DFT results

According to RPBE//r²SCAN+rVV10, the reaction N-H* + SiH(NMe2)3 → N-SiH(NMe2)2* + HNMe2 (first ligand exchange) on Si(100)-(2×1), with one NH2 and one H on each dimer, and every NH2 on the same side of the row (1.18 nm² cell) (remark: r2SCAN+rVV10 missed its lab check on barriers) has an activation energy Ea measured from the adsorbed state of 1.33 eV, an ETS relative to the separated reactants of 1.76 eV, an activation barrier for the reverse reaction, starting from the adsorbed products of 1.29 eV and an overall kinetic barrier (largest E_later − E_earlier over all pairs of states, counting desorption) of 1.76 eV. According to harmonic transition-state theory on RPBE//rev-vdW-DF2, the H-elimination step cyclo[C(CH₃)CH₂CH₂CH₂CH₂]* → cyclo[C(CH₃)CH₂CH₂CH₂CH]* + H* on an Ir(211) slab has a log10 k_fwd (s⁻¹) at 200 °C of 12.9, a log10 k_fwd (s⁻¹) at 300 °C of 12.9, a log10 k_fwd (s⁻¹) at 400 °C of 12.9 and a log10(k_rev/s⁻¹) at 300 °C, per site at unit coverages of 3.9. At the RPBE level, a single Cu adatom at an A-type step on Cu(111) with Ni in every other edge site (remark: the same calculation in r2SCAN+rVV10 missed its lab check on barriers; the added element's arrangement is assumed) shows an upper-terrace diffusion barrier (hopping) of 0.066 eV, a migration barrier along the step bottom, by hopping of 0.363 eV, a downhill hopping barrier across the step, from the upper edge of 0.426 eV, an additional step-edge barrier for hopping down, taken as descent saddle energy minus terrace saddle energy of 0.243 eV, an exchange barrier for interlayer transport down the step, measured from the upper-edge site of 0.445 eV and an Ehrlich–Schwoebel barrier for exchange (step-descent saddle energy minus terrace saddle energy) of 0.262 eV. At the r²SCAN level, an O atom (bonded to 4 In; 2.58 Å from the defect) at interstitial H (charge -1; as a hydroxyl; nearest metals In at 2.4 Å, In at 2.5 Å, In at 2.6 Å, Ga at 2.8 Å and In at 3.1 Å) in amorphous indium-gallium oxide (2:1 In:Ga) (remark: such values missed their lab check; a learned potential made the glass; the structure isn't a minimum in HSE06; it may ionize in a larger cell; metals trap two of the electrons, and in HSE06 such forms are almost never as stable as charge +1) shows a ¹⁷O quadrupole coupling constant (C_Q) of -2.32 MHz and a quadrupole asymmetry parameter η of 0.55. At the PBEsol + Boltzmann transport with electron-phonon scattering level, Li₂IrGa (F-43m, No. 216) (remark: the same calculation in r2SCAN missed its lab check on Hall coefficients for a constant mean free path) shows a weak-field ordinary Hall coefficient at 295 K of 0.704 ×10⁻¹⁰ m³/C and a phonon-limited μH(295 K) of 11 cm²/(V s). At the scalar-relativistic r²SCAN level, a single gas-phase pair of neutral Cr and Kr atoms (lowest electronic state found, unrestricted calculation) shows a difference between the numbers of majority- and minority-spin electrons at 0.25 Å of 2, a difference between the numbers of majority- and minority-spin electrons at 0.3 Å of 2, a difference between the numbers of majority- and minority-spin electrons at 0.4 Å of 2, a difference between the numbers of majority- and minority-spin electrons at 0.45 Å of 2, a difference between the numbers of majority- and minority-spin electrons at 0.5 Å of 2 and a difference between the numbers of majority- and minority-spin electrons at 0.6 Å of 2. At the HSE06 level, a Ru-on-Hf substitution (Ru_Hf) in monoclinic HfO₂ (defect charge -3, electron spin 1/2, point symmetry ~C1) (remark: this charge is never the stable one) shows a total net spin on hafnium atoms of -0.03 electrons, a total net spin on oxygen atoms of 0.09 electrons and a total net spin on ruthenium atoms of 0.94 electrons. At the rev-vdW-DF2 level, an ordered monolayer of the amine C4H11N (R-NH2 → RNH2*, R = butyl) on (110) face of bare tungsten (3.54 molecules/nm², 1 per cell) (remark: this kind of calculation missed its lab check) shows a monolayer thickness d between the uppermost atoms of the uncoated substrate and of the molecules, neglecting H of 5.3 angstrom. According to a mean-field microkinetic model on RPBE//rev-vdW-DF2 (worse than guessing on published processes), thermal ALD of TiSi2 on Si-terminated C54-TiSi2(111) from Ti(CH3)2Cp2, then SiH3CH3 (doses: 10 Pa for 2 s then 100 Pa for 10 s, with 5 s purges) (remark: this model missed its lab check; the model has no sink for the precursor's carbon, so any that stays limits growth; saturation is unsure, as dense layers rebuild the surface; no growth of TiSi2, with solid C favoured; that may be false, as this functional puts deposition too far uphill) has a net growth per cycle (GPC) of Si at 200 °C of 0.00 atoms/nm², a net growth per cycle (GPC) of Ti at 200 °C of 0.00 atoms/nm², a net growth per cycle (GPC) of Si at 300 °C of 0.00 atoms/nm², a net growth per cycle (GPC) of Ti at 300 °C of 0.00 atoms/nm², a net growth per cycle (GPC) of Si at 400 °C of 0.00 atoms/nm² and a net growth per cycle (GPC) of Ti at 400 °C of 0.00 atoms/nm². According to scalar-relativistic r²SCAN, a single gas-phase pair of neutral Al and Ge atoms (lowest electronic state found, unrestricted calculation) has a difference between the numbers of majority- and minority-spin electrons at 0.5 Å of 1, a difference between the numbers of majority- and minority-spin electrons at 0.6 Å of 1, a difference between the numbers of majority- and minority-spin electrons at 0.7 Å of 1, a difference between the numbers of majority- and minority-spin electrons at 0.8 Å of 1, a difference between the numbers of majority- and minority-spin electrons at 0.9 Å of 1 and a difference between the numbers of majority- and minority-spin electrons at 1 Å of 1. At the HSE06 on r²SCAN+rVV10 geometries level, vacancy-compensated Nd-doped HfO₂ in the antipolar Pbca structure, 18.8% Nd on cation sites, 4.69% V_O on O sites (fully relaxed Hf₂₆Nd₆O₆₁ supercell, one special quasi-random structure) (remark: not checked against measurements; the antipolar phase is strongly distorted; 4f levels left out) shows a calculated band gap Eg (counting any defect levels) of 5.2 eV. At the PBE0-D3(BJ)/SMD//B3LYP-D4 level, the aqueous cleavage of the Si-N bond of SiH-NH at a corner of the cage Si4(NH)6, whose other corners bear H (a cluster model of silicon nitride) by water (microsolvated by 3 additional waters, in pure water, associative channel) (remark: this method missed its lab check; the change with temperature is unreliable; ωB97M-V's Si-N barriers are far below those from measured etch rates) shows a log10 of the pseudo-first-order Eyring rate constant per bond in s⁻¹ at 80 °C in pure water of 0.3 and a log10 of the pseudo-first-order Eyring rate constant per bond in s⁻¹ at 160 °C in pure water of 1.1. At the ωB97M-V//ωB97X-D3(BJ) level, the gas-phase dissociation GeHMe2⁺ → GeHMe⁺ + CH3 (remark: not checked against measurements) shows a dissociation energy (T = 0 K) of 3.73 eV. According to rev-vdW-DF2, a bilayer of H-WSTe (S-W-Te from the bottom) on WSe2 midway between AbA BcB and AbA CaC stacking (sites lettered from the bottom, anions in capitals, strained to a common lattice) (remark: not checked against measurements; sensitive to the choice of valence shells) has a total energy minus that of the AbA BcB stacking sequence of 21.97 meV per unit cell and an interlayer spacing d (between the facing atomic planes) of 3.175 angstrom. According to rev-vdW-DF2, SiFCH₃* on the Si-terminated RhSi(011) surface (MnP structure type, axes b < a < c) has an adsorbate net charge from Bader charge analysis of 0.51 e, an adsorption-induced work function change at a coverage of one adsorbate per 1.58 nm² of -0.11 eV and a highest harmonic wavenumber of the adsorbate of 3016 cm^-1. At the HSE06 level, B20 CoSi (P213) (r2SCAN structure) (remark: its Fermi surface is small, so slight doping could change this greatly) shows a mean Fermi velocity vF of 2.21 ×10⁵ m/s. According to HSE06 + Boltzmann transport with a constant mean free path, YCo2B2 (I4/mmm) (r2SCAN structure) (remark: not checked against measurements) has an orbital magnetoresistance with the field perpendicular to the current (three-axis average, field × mean free path = 100 T nm) of 0.30 %, an orbital magnetoresistance with the field perpendicular to the current (three-axis average, field × mean free path = 1000 T nm) of 11 %, an orbital LMR at B × MFP = 100 T nm (mean of three axes) of 0.10 % and an orbital LMR at B × MFP = 1000 T nm (mean of three axes) of 2.6 %. According to r²SCAN+rVV10, the etch step (*CH2)2(*O)SiF + HCl(g) → (*CH2)2SiClF + *OH (HCl breaking the Si-O back bond; CH2 in place of two of the site's O neighbours) on α-cristobalite SiO₂(101) surface with 4.9 single silanols/nm² (cell area 1.63 nm²) (remark: the saddle covers only a later part of the step; the saddle covers only part of the step) has a Si-Cl distance at the transition state (a bond that the reaction forms) of 2.78 Å, a O-H distance at the transition state (a bond that the reaction forms) of 0.98 Å, a scissile Cl–H bond length in the transition structure of 3.83 angstrom and a scissile Si–O bond length in the transition structure of 1.78 angstrom. At the ωB97M-V/SMD//B3LYP-D4 level, the aqueous cleavage of the Ge-Ge bond of Ge(OH)2-Ge on an edge of a ten-atom cage cut from germanium and capped with H, as on a (100) face (a cluster model of germanium) by HF (3 further explicit waters, etchant at 1 mol/L, associative path) (remark: this method missed its lab check) shows a free energy of the product complex with respect to the isolated reactants at 25 °C of 6.3 kJ mol⁻¹. According to r²SCAN+rVV10 with HSE06 band edges, a Mn-on-W substitution (Mn_W) in tungstenite (WS₂) (P6₃/mmc, No. 194) (remark: less sure for a partly filled d or f shell; a charge may not be stable; this method missed its lab check) has a (−/2−) level relative to the valence band maximum of 1.44 eV and a (−/2−) level's depth below the conduction band minimum of 0.14 eV. At the r²SCAN+rVV10 level, a C atom (bonded to H and 2 C, and to Si of the surface) of intact adsorbed MgCp2 on bare CoSi2(111), ending in a Si-Co-Si trilayer (coverage 0.91 per nm²) (remark: partly dissociated, with a bond stretched by over 18%) shows a C–H bond length of 1.09 angstrom, a C-C bond distance of 1.45 angstrom, an adsorbate–surface C–Si bond length of 2.15 angstrom and a height relative to the topmost heavy atom of the surface before adsorption of 2.1 angstrom. At the r²SCAN level, a Zn atom (bonded to 4 O; 3.53 Å from the defect) at an O vacancy (charge 0; the missing O was bonded to 1 In, 1 Ga and 2 Zn; nearest metals Ga at 1.7 Å, In at 1.9 Å, Zn at 2.4 Å, Zn at 2.9 Å and Zn at 2.9 Å) in amorphous mixed oxide of indium, gallium and zinc in the atomic proportions 3:1:2 (remark: such values missed their lab check; a learned potential made the glass; includes a lasting rearrangement of the glass) shows a C_Q (e²qQ/h) of ⁶⁷Zn of 12.4 MHz and a quadrupole asymmetry parameter η of 0.63. At the r²SCAN level, a Ga atom (bonded to 5 O; to 4 O without the defect; 3.21 Å from the defect) at an O vacancy holding one H (charge -1; as H on metal; the missing O was bonded to 1 In, 1 Ga and 1 Zn; nearest metals In at 1.5 Å, Ga at 1.6 Å, Ga at 2.6 Å, Ga at 3.5 Å and Ga at 3.6 Å) in amorphous InGaZnO₄ (remark: such values missed their lab check; a learned potential made the glass; the structure isn't a minimum in HSE06; metals trap two of the electrons, and in HSE06 such forms are almost never as stable as charge +1) shows a nuclear quadrupole coupling constant C_Q of ⁷¹Ga of 12.7 MHz and a quadrupole asymmetry parameter η of 0.42. According to HSE06 on r²SCAN+rVV10 geometries, Ga,Sc-codoped polar orthorhombic (Pca2_1) Hf₀.₅Zr₀.₅O₂ with Ga on 3.12% and Sc on 3.12% of the cation sites and compensating vacancies on 1.56% of the O sites (zero stress, single Hf₁₅Zr₁₅GaScO₆₃ SQS cell, homogeneous polarization switching with polar and spacer layers interchanged) (remark: not checked against measurements; the band's highest image may be no saddle; may be too low, as this method's own top may lie elsewhere; another path to the same state is lower) has a ferroelectric switching barrier of 39.0 meV per formula unit. According to LDA, TiO₂:Si (rutile, 2 Si_Ti in 8 f.u.) (one special quasirandom structure, stress-free, Cm, axes referred to ideal rutile with a ≤ b, single-domain state at 0 K, strain held fixed) (remark: the same calculation in r2SCAN+rVV10 missed its lab check; a very soft mode makes the permittivity uncertain along one axis; the cell is polar, so this may be a frozen ferroelectric's response; its symmetry isn't settled; undoped rutile TiO2 comes out much too soft) has an avg. static dielectric constant κ of 266, a static dielectric constant ε0 in the a direction of 372, a total (electronic + ionic) dielectric constant along b of 372 and a c-axis static dielectric constant of 53.3. At the ωB97M-V/SMD//B3LYP-D4 with no outer waters level, aqueous C6H5O7³⁻ (singlet, protonated at alcohol O; ligand, in any protonation state: citrate) shows a HOMO level of -9.117 eV, an E(LUMO) (may correspond to a diffuse state) of 1.081 eV, a ΔE_solv (continuum model) of -1658.4 kJ mol⁻¹ and a μ about the COM of 4.81 D. According to B2GP-PLYP-D3(BJ)//ωB97X-D3(BJ), the gas-phase ion-pair formation e⁻ + ZnH(SH) → ZnH⁺ + SH⁻ + e⁻ (remark: not checked against measurements) has a 0 K thermochemical limit for the reaction of 9.30 eV. According to harmonic transition-state theory on optB88-vdW//rev-vdW-DF2, the reaction Ru(Cp)* + O* → Ru* + cyclo[CH(O)CHCHCHCH]* on Ru(10-11) (remark: the same calculation in rev-vdW-DF2 missed its lab check on barriers; the path may rise further; a lower path, on which other bonds change too, may exist; only an estimate, as no saddle converged) has a lg(kf/s⁻¹) at 200 °C, site-normalised, unit coverages of -15.4, a lg(kf/s⁻¹) at 300 °C, site-normalised, unit coverages of -10.7, a lg(kf/s⁻¹) at 400 °C, site-normalised, unit coverages of -7.4 and a log10(k_rev/s⁻¹) at 300 °C, per site at unit coverages of 0.5. According to r²SCAN on HSE06 geometries, a Ga antisite on the As site (Ga_As) in ZB GaAs (charge -1, spin 1/2, about C3v symmetry, nucleus: Ga with 4 As at 2.46 Å, 6.23 Å from the atom with the most spin, mean of 3 alike) (remark: the isotropic part lacks core polarization; in a test radical the isotropic part was over 25% off the all-electron value) has a Fermi contact term for ⁶⁹Ga of 37.4 MHz and an axial hyperfine coupling constant b of ⁶⁹Ga (with A∥ = a + 2b) of 6.12 MHz. At the scalar-relativistic CCSD(T) level, an isolated pair of neutral Ir and Pt atoms (lowest electronic state found, classical scattering by the repulsive part of the potential, by centre-of-mass energy) (remark: not checked against measurements; less sure, as one determinant describes the pair poorly) shows a σm at 100 eV of 5.42 Å² and a σm at 300 eV of 3.71 Å². At the HSE06 ΔSCF on r²SCAN+rVV10 geometries level, a C atom (bonded to 3 H and N; one of 2 alike) of intact adsorbed HNMe2 on bare AlN(10-10) (coverage 1.08 per nm²) (remark: its lab check passed, but had no case like this) shows a C 1s binding energy (referenced to the vacuum level of the adsorbate-free surface, calibrated to one measured line) of 291.50 eV. At the PBEsol on r²SCAN+rVV10 geometries level, a free-standing ZrO₂ slab (parent phase: monoclinic P21/c, orientation: (-111), cation layers: 5) (2×1 lateral cell, bare surfaces) (remark: not checked against measurements) shows a surface formation energy (mean of both faces) of 1.1 J m⁻², an E − E(bulk monoclinic P21/c) of 300.0 meV per cation and a magnitude of the vacuum-level offset between the two faces of 0.00 eV.